Calculated properties

Cs2Rb2BeP2 (R-3m) by PBEsol (remark: doubtful) => mean electronic relative permittivity 4.876, long-wavelength refractive index (mean over directions) 2.208
NaLi2Tl2Br5 (Cm) by r²SCAN => mean electronic relative permittivity 3.611, long-wavelength refractive index (mean over directions) 1.900
La2LuAlO6 (R-3) by r²SCAN => mean electronic relative permittivity 4.443, long-wavelength refractive index (mean over directions) 2.108, birefringence (extraordinary less ordinary index) -0.086
Ca2PtO4 (Cmmm) by LDA => mean electronic relative permittivity 4.414, long-wavelength refractive index (mean over directions) 2.101